Computed values

NaMnP2O7 in C2, element: Na / r²SCAN+U / mean binding energy of sodium in the compound 4.23 eV/atom / average open-circuit voltage (OCV) for full sodium removal 4.23 V / relative volume increase over the lattice with all sodium extracted 15.9 % / decomposition energy after full sodium extraction (negative if stable) 38 meV/atom / average voltage for full Na extraction 4.23 V
Na2SrNiF6 in Pc, element: Na / r2SCAN / mean binding energy of sodium in the compound 4.73 eV/atom / average open-circuit voltage (OCV) for full sodium removal 4.73 V / relative volume increase over the lattice with all sodium extracted 18.4 % / decomposition energy after full sodium extraction (negative if stable) 21 meV/atom / cathode specific energy vs. Na metal 827 Wh/kg
monoclinic NiNa2F4 in P21/c, no. 14, element: Na / r²SCAN+U / mean binding energy of sodium in the compound 5.96 eV/atom / average open-circuit voltage (OCV) for full sodium removal 5.96 V / relative volume increase over the lattice with all sodium extracted 52.7 % / decomposition energy after full sodium extraction (negative if stable) 96 meV/atom / cathode specific energy vs. Na metal 1770 Wh/kg
NaTiF4 in Pbcn / r2SCAN / mean binding energy of sodium in the compound 2.96 eV/atom / relative volume increase over the lattice with all sodium extracted 26.1 % / average open-circuit voltage (OCV) for full sodium removal 2.96 V / decomposition energy after full sodium extraction (negative if stable) 47 meV/atom / E_hull after complete Na extraction 47 meV/atom
triclinic Na2MnSO4F2 in P-1, no. 2, element: Na / r2SCAN / mean binding energy of sodium in the compound 3.91 eV/atom / average open-circuit voltage (OCV) for full sodium removal 3.91 V / relative volume increase over the lattice with all sodium extracted 29.4 % / decomposition energy after full sodium extraction (negative if stable) 20 meV/atom / cathode specific energy vs. Na metal 893 Wh/kg
NaMnB2O5 in P-1, element: Na / r²SCAN+U / mean binding energy of sodium in the compound 4.68 eV/atom / average open-circuit voltage (OCV) for full sodium removal 4.68 V / relative volume increase over the lattice with all sodium extracted 14.0 % / decomposition energy after full sodium extraction (negative if stable) 199 meV/atom / average voltage for full Na extraction 4.68 V
orthorhombic FeSrNaF6 in P212121, no. 19, element: Na / r2SCAN / mean binding energy of sodium in the compound 5.42 eV/atom / average open-circuit voltage (OCV) for full sodium removal 5.42 V / relative volume increase over the lattice with all sodium extracted 7.0 % / decomposition energy after full sodium extraction (negative if stable) 8 meV/atom / cathode specific energy vs. Na metal 518 Wh/kg
CaIrO3-type sodium nickel fluoride, element: Na / r2SCAN / mean binding energy of sodium in the compound 5.32 eV/atom / average open-circuit voltage (OCV) for full sodium removal 5.32 V / relative volume increase over the lattice with all sodium extracted 14.9 % / decomposition energy after full sodium extraction (negative if stable) 80 meV/atom / cathode specific energy vs. Na metal 1028 Wh/kg
Na2CoP2O7 in C2/c, element: Na / HSE06 / mean binding energy of sodium in the compound 4.49 eV/atom / average open-circuit voltage (OCV) for full sodium removal 4.49 V / relative volume increase over the lattice with all sodium extracted 10.0 % / calculated energy gap Eg of the framework with all Na atoms removed 1.82 eV / cathode specific energy vs. Na metal 864 Wh/kg
rhombohedral VZr2NaSe4 in R-3m, no. 166, element: Na / r²SCAN+rVV10 / mean binding energy of sodium in the compound 1.52 eV/atom / average open-circuit voltage (OCV) for full sodium removal 1.52 V / relative volume increase over the lattice with all sodium extracted 7.2 % / decomposition energy after full sodium extraction (negative if stable) 102 meV/atom / average Na binding energy 1.52 eV
triclinic FeNa4O5 in P-1, no. 2, element: Na / r²SCAN+U / mean binding energy of sodium in the compound 3.13 eV/atom / average open-circuit voltage (OCV) for full sodium removal 3.13 V / relative volume increase over the lattice with all sodium extracted 61.0 % / decomposition energy after full sodium extraction (negative if stable) 396 meV/atom
monoclinic MnNaSi2O6 in C2/c, no. 15, element: Na / r²SCAN+U / mean binding energy of sodium in the compound 3.86 eV/atom / average open-circuit voltage (OCV) for full sodium removal 3.86 V / relative volume increase over the lattice with all sodium extracted 9.0 % / decomposition energy after full sodium extraction (negative if stable) 91 meV/atom / average voltage for full Na extraction 3.86 V